Q: What does HSE06 hybrid DFT give for a Nb_{Zr}-F_{i} pair in baddeleyite (zirconium dioxide) (charge -2, spin 1, about C1 symmetry, nucleus: Zr with 7 O at 2.03 to 2.30 Å, 3.39 Å from the atom with the most spin) (remark: hardly checked against measurements for such a metal; the isotropic part is numerically unsure by about 3 MHz; the isotropic part lacks core polarization)?
A: The principal ⁹¹Zr hyperfine value (smallest in size) is -3.23 MHz, the principal ⁹¹Zr hyperfine value (middle in size) is -3.80 MHz and the principal ⁹¹Zr hyperfine value (largest in size) is -4.03 MHz.